* C-for-Si substitution in the near-interface region of SiO2 on polar-oriented 4H-SiC, 0.8 Å into the 4H-SiC from interface 1, the Si face, (0001), of 4H-SiC against SiO2, at a site bonded to 3 C + 1 O: r²SCAN (remark: one site in one model; not converged with the cell's size; the same calculation in HSE06 missed its lab check) defect level (0/-2) above EV of 4H-SiC 2.49 eV